Computed values

The reaction C6H6N* + H* → aniline at a full inhibitor layer of aniline (bound by aniline + OH* → C6H6N* + H2O; 2.7 per nm²) on amorphous TiO2 surface bearing 4.1 OH groups per nm² (1.46 nm² surface unit cell) was studied in transition-state theory on HSE06-D3(BJ)//r²SCAN+rVV10 (remark: r2SCAN+rVV10 missed its lab check on layers' densities and losses; one patch of a glass that a learned potential made; the loss may only thin the layer), where its log10 of net reaction events per site per second at 150 °C, disregarding competing reactions equals 0.4, its log10 of net reaction events per site per second at 250 °C, disregarding competing reactions equals 3.8, its log10 of net reaction events per site per second at 350 °C, disregarding competing reactions equals 6.1 and its log10 of net reaction events per site per second at 450 °C, disregarding competing reactions equals 7.7.
Within transition-state theory on optB88-vdW//r²SCAN+rVV10, the reaction MoCl5 → MoCl4* + Cl* at a full inhibitor layer of N,N-dimethylaniline (bound by PhNMe2 → C8H10N* + ½ H2; 2.0 per nm²) on clean molybdenum (110) surface (in-plane cell area 1.54 nm², pressure of the gas 10 Pa) (remark: not checked against measurements; the product can fall back, so it assumes a further step that takes 1 s; with estimated vibrations) is found to have a log10 of net reaction events per site per second at 250 °C, disregarding competing reactions of -1.3, a log10 of net reaction events per site per second at 400 °C, disregarding competing reactions of -1.0 and a log10 of net reaction events per site per second at 550 °C, disregarding competing reactions of -0.9.
The reaction MeSO3H → O3SMe* + H* (by O-H scission; MeSO3H = methanesulfonic acid) on bare Cu(111) (0.88 nm² cell, gas at 10 Pa) was studied in transition-state theory on rev-vdW-DF2//r²SCAN+rVV10 (remark: this method missed its lab check on sticking probabilities; assumes that the H is carried off), where its log10 of net reaction events per site per second at 150 °C, disregarding competing reactions equals 2.1, its log10 of net reaction events per site per second at 250 °C, disregarding competing reactions equals 1.7, its log10 of net reaction events per site per second at 350 °C, disregarding competing reactions equals 1.5 and its log10 of net reaction events per site per second at 450 °C, disregarding competing reactions equals 1.4.
Within transition-state theory on optB88-vdW//r²SCAN+rVV10, the reaction [C6H4N3]* + Ru(EtCp)2 → EtCp* + [C6H4N3]Ru(EtCp)* (Ru(EtCp)2 = bis(ethylcyclopentadienyl)ruthenium) at a full inhibitor layer of benzotriazole (bound by benzotriazole → C6H4N3* + ½ H2; 5.0 per nm²), less one molecule per cell, on bare TiN(100) surface (in-plane cell area 1.78 nm², pressure of the gas 10 Pa) (remark: not checked against measurements; from a constrained structure, not a true saddle; the final products' energy is unknown; with estimated vibrations) is found to have a log10 of net reaction events per site per second at 150 °C, disregarding competing reactions of -102.4, a log10 of net reaction events per site per second at 250 °C, disregarding competing reactions of -83.0 and a log10 of net reaction events per site per second at 350 °C, disregarding competing reactions of -69.8.
Within transition-state theory on rev-vdW-DF2//r²SCAN+rVV10, the reaction O-H* + Mo(NMe2)4 → O-Mo(NMe2)3* + HNMe2 (Mo(NMe2)4 = tetrakis(dimethylamido)molybdenum) at a full inhibitor layer of bis(dimethylamino)dimethylsilane (bound by SiMe2(NMe2)2 + H* → SiC4H12N* + C2H7N; 1.8 per nm²) on amorphous Al2O3 surface bearing 7.2 OH groups per nm² (in-plane cell area 1.11 nm², pressure of the gas 10 Pa) (remark: not checked against measurements; from a constrained structure, not a true saddle; its electronic state is in doubt; one patch of a glass that a learned potential made; the slab has a lower form; with estimated vibrations) is found to have a log10 of net reaction events per site per second at 150 °C, disregarding competing reactions of -15.3, a log10 of net reaction events per site per second at 250 °C, disregarding competing reactions of -13.4 and a log10 of net reaction events per site per second at 350 °C, disregarding competing reactions of -12.1.
Within transition-state theory on HSE06-D3(BJ)//r²SCAN+rVV10, the reaction O-H* + HfCp2Cl2 → O-Hf(C5H5)2Cl* + HCl (HfCp2Cl2 = dichlorobis(cyclopentadienyl)hafnium) at a full inhibitor layer of aniline (bound by aniline + OH* → C6H6N* + H2O; 4.2 per nm²), less one molecule per cell, on amorphous HfO2 surface bearing 6.7 OH groups per nm² (in-plane cell area 1.19 nm², pressure of the gas 10 Pa) (remark: not checked against measurements; a surface atom is drawn up, over an unknown barrier; from a constrained structure, not a true saddle; one patch of a glass that a learned potential made; with estimated vibrations) is found to have a log10 of net reaction events per site per second at 150 °C, disregarding competing reactions of -16.9, a log10 of net reaction events per site per second at 250 °C, disregarding competing reactions of -13.4 and a log10 of net reaction events per site per second at 350 °C, disregarding competing reactions of -11.1.
The reaction Hf(NMe2)4 → C8H23HfN4* + H* (by C-H scission; Hf(NMe2)4 = tetrakis(dimethylamido)hafnium) at a full inhibitor layer of acetylacetone (enol) (bound by Hacac → C5H7O2* + ½ H2; 2.7 per nm²), less one molecule per cell, on clean tungsten (110) surface (in-plane cell area 1.48 nm², pressure of the gas 10 Pa) was studied in transition-state theory on optB88-vdW//r²SCAN+rVV10 (remark: not checked against measurements; assumes that the H is carried off; with estimated vibrations), where its log10 of net reaction events per site per second at 150 °C, disregarding competing reactions equals 0.6, its log10 of net reaction events per site per second at 250 °C, disregarding competing reactions equals -0.9 and its log10 of net reaction events per site per second at 350 °C, disregarding competing reactions equals -1.8.
The reaction O-H* + HfCl4 → O-HfCl3* + HCl at a full inhibitor layer of acetic acid (bound by AcOH + OH* → C2H3O2* + H2O; 3.4 per nm²) on amorphous SiO2 surface bearing 4.1 OH groups per nm² (in-plane cell area 1.45 nm², pressure of the gas 10 Pa) was studied in transition-state theory on r²SCAN+rVV10 (remark: not checked against measurements; one patch of a glass that a learned potential made; the slab has a lower form; with estimated vibrations), where its log10 of net reaction events per site per second at 150 °C, disregarding competing reactions equals -0.9, its log10 of net reaction events per site per second at 250 °C, disregarding competing reactions equals 1.1 and its log10 of net reaction events per site per second at 350 °C, disregarding competing reactions equals 0.9.